Task: estimate the PBE0-D3(BJ) result for the gas-phase reaction Pt(CO)3(PEt3) → Pt(CO)3 + PEt3.
Answer: r(Pt-P), leaving ligand, reactant geometry 2.351 Å, total WMBO to the leaving ligand 0.36, relaxed bond stiffness (inverse compliance) of the bond being cleaved 141 N/m, Bader charge of the leaving ligand in the reactant 0.37 e and ΔE_elec for dissociation into unrelaxed fragments 199 kJ/mol